Simulation summary

According to r²SCAN, Cu₂PdLa (space group Cmcm) has a magnitude of the Pd quadrupole coupling constant of 172 MHz, a position of the highest-frequency peak in the palladium NQR spectrum of 51.3 MHz, a zz component of the Cu electric-field-gradient tensor in its principal axis system of -1.05 ×10²¹ V/m², an EFG asymmetry (Cu) of 0.28, a magnitude of the Cu quadrupole coupling constant of 5.58 MHz and a position of the highest-frequency peak in the copper NQR spectrum of 2.82 MHz. At the r²SCAN level, Pd₃Mg₉Ca (space group C2/m) shows an imaginary part of the interband dielectric function at 3 eV of 5.5 and an imaginary part of the interband dielectric function at 5 eV of 2.8. According to r2SCAN+rVV10, Np₂NaCl₈ (space group P1̄) has a m*_DOS (electrons) of 5.9 m_0, an effective density of states in the conduction band at 300 K of 3.6e+20 per cm³, an energy difference from the first conduction band to the next with the same spin of 0.96 eV, a separation between the spin-up and spin-down conduction band minima of 1.87 eV, an effective hole mass for density of states calculations of 16 m_0 and an effective density of states in the valence band at 300 K of 1.6e+21 per cm³. At the r²SCAN level, Ag₃ScLa₄ (space group Pmmm) shows a J_s of 0.017 T and a Fermi-level spin polarization of 10 %. According to r2SCAN+rVV10, EuRbBr₃ (space group I4/mcm) has a mean Bader effective charge Q_B of Rb of 0.88 e, a mean Bader effective charge Q_B of Eu of 1.52 e and a mean Bader effective charge Q_B of Br of -0.80 e. According to HSE06, GaTi4Se4S4 (space group F-43m) has a calculated E_g of 0.93 eV. At the r²SCAN level, ThMn12-type Fe₁₂Zr (space group I4/mmm) shows a bulk modulus of 159 GPa. At the r²SCAN level, PtK₃O₂ (space group Pnnm) shows a splitting between the top valence band and the next same-spin band of 0.00 eV. At the r2SCAN+rVV10 level, HgSr₂O₂At₂ (space group C2/m) shows a formation energy per atom of -1.89 eV atom⁻¹. At the r²SCAN level, RhFe₂ (space group Cmcm) shows a resistivity × MFP, worst axis of 12.8 ×10⁻¹⁶ Ω m² and a current spin polarisation P of 69 %. At the r²SCAN level, HfAu4Ga (space group Cmmm) shows an average Bader volume of Hf of 12.6 Å3, an average Bader volume of Au of 20.0 Å3 and an average Bader volume of Ga of 13.2 Å3. According to r2SCAN+U+rVV10 shifted to the HSE06 gap, FeNa₅Cl₈ (space group Cmmm) has a lowest photon energy with direct absorption coefficient α_dir ≥ 1 μm⁻¹ of 3.43 eV, a calculated offset of the absorption onset above the band gap of 0.19 eV, a lowest photon energy with direct absorption coefficient α_dir ≥ 10 μm⁻¹ of 3.53 eV, a direct contribution to the absorption coefficient at 589 nm of 0.00 per μm and a theoretical maximum power conversion efficiency of a 0.5 μm thick solar cell from direct absorption of 1.8 %.